When intergranular diffusion of H along the Σ5 (210)[001] symmetrical tilt boundary in fcc Rh is calculated with DFT (r2SCAN) (remark: this method missed its lab check), the H interstitial migration barrier along [001] is 0.31 eV and the H interstitial migration barrier along [1$\bar{2}$0] is 0.39 eV.